First-principles data

monoclinic Ca2Pd3O8 in C2/m / r2SCAN+rVV10 / density 5.35 g/cm³ / formation energy ΔE_cp relative to the most competing phases 11 meV atom⁻¹ / cohesive energy per atom 4.59 eV/atom
Ca3PbSe4 in Pmmm / r2SCAN+rVV10 / mean atomic volume 26.7 A^3/atom
tetragonal Rb2NaMnF6 in I4/mmm, start: r²SCAN / spin-polarised G₀W₀@r2SCAN (with r2SCAN+U's spin-orbit coupling added) / G0W0 quasiparticle band gap including spin-orbit coupling (r2SCAN starting point) 4.84 eV / splitting between majority- and minority-spin CBMs in r²SCAN-based G0W0 with spin-orbit interaction 1.68 eV / E(lowest empty d) − E_CBM (G₀W₀/r²SCAN + SOC) 0.00 eV
Ba2VSi2O8 in P4bm / r2SCAN+U / heat of formation -3.17 eV/atom